| Formula | Symmetry | Case | Theory | Remark | Result |
|---|---|---|---|---|---|
| Sc4Sr3O9 | R-3, #148 | - | DFT (PBEsol) | - | electron effective mass 0.79 electron masses |
| Sn2SiGe2 | R3m, #160 | at p = 2 GPa | PET-OMat-S (machine-learned potential) | without LO-TO splitting | highest zone-center phonon 366 cm⁻¹ |
| GaLiSeS | I2_12_12_1, #24 | +1.5% isotropic strain within the (001) plane | HSE06 hybrid DFT | - | computed band gap 3.62 eV |
| CoGe | Pnma, #62 | -2% isotropic strain within the (010) plane | r2SCAN+rVV10+SOC | - | volume 12.7 Å³ per atom |